Calculated properties

- ScAgV2O7 (space group C2), -1.6% uniaxial strain along [100]: HSE06 largest Ag–ligand distance in the first coordination shell 2.392 Å, mean lateral strain ε_lat 0.617 %